{"compound": "SrSn2Se3", "space_group": "#71", "method": "hybrid DFT (HSE06)", "lattice constant a [Å]": 4.328, "lattice constant b [Å]": 6.101, "lattice constant c [Å]": 13.02, "density [g/cm³]": 5.429, "mean distance to the nearest neighbour [Å]": 3.035}
{"compound": "Ti3VN4", "space_group": "Cmmm", "method": "DFT (r2SCAN)", "lattice constant a [Å]": 5.937, "lattice constant b [Å]": 8.416, "lattice constant c [Å]": 2.979, "density [g/cm³]": 5.591, "mean distance to the nearest neighbour [Å]": 2.101, "shortest distance from Ti to its first shell of neighbours [Å]": 2.102}
{"compound": "Ba2SrRu3O9", "space_group": "#166", "system": "external pressure of 1.5 GPa", "method": "DFT (r2SCAN)", "lattice constant a [Å]": 5.671, "lattice constant c [Å]": 21.45, "density [g/cm³]": 6.750, "mean distance to the nearest neighbour [Å]": 2.150, "shortest distance from Sr to its first shell of neighbours [Å]": 2.835, "longest distance from Sr to its first shell of neighbours [Å]": 2.870}
{"compound": "MgZn2Cl6", "space_group": "C2/m", "method": "r²SCAN+rVV10", "lattice constant a [Å]": 15.52, "lattice constant b [Å]": 3.565, "lattice constant c [Å]": 7.132, "density [g/cm³]": 3.181, "mean distance to the nearest neighbour [Å]": 2.458, "β of the conventional cell [°]": 103.3}
{"compound": "Al2Se5", "space_group": "#12", "system": "external pressure of 3 GPa", "method": "r²SCAN+D3(BJ)", "lattice constant a [Å]": 12.13, "lattice constant b [Å]": 3.723, "lattice constant c [Å]": 8.580, "density [g/cm³]": 4.725, "mean distance to the nearest neighbour [Å]": 2.394, "shortest distance from Al to its first shell of neighbours [Å]": 2.321}
{"compound": "NaAgMnTe2", "space_group": "#8", "system": "external pressure of 1 GPa", "method": "DFT (r2SCAN)", "lattice constant a [Å]": 7.802, "lattice constant b [Å]": 4.518, "lattice constant c [Å]": 7.574, "density [g/cm³]": 5.486, "mean distance to the nearest neighbour [Å]": 2.836, "shortest distance from Mn to its first shell of neighbours [Å]": 2.728}
{"compound": "SbOBr", "space_group": "P4/nmm", "system": "+1.5% biaxial strain in the (001) plane", "method": "HSE06+D3", "lattice constant a [Å]": 3.832, "lattice constant c [Å]": 8.372, "density [g/cm³]": 5.880, "mean distance to the nearest neighbour [Å]": 2.540, "shortest distance from Br to its first shell of neighbours [Å]": 3.113, "longest distance from Br to its first shell of neighbours [Å]": 3.326}
{"compound": "Ca6SO2Cl6", "space_group": "#162", "method": "r²SCAN+D3(BJ)", "lattice constant a [Å]": 6.600, "lattice constant c [Å]": 8.913, "density [g/cm³]": 2.555, "mean distance to the nearest neighbour [Å]": 2.594}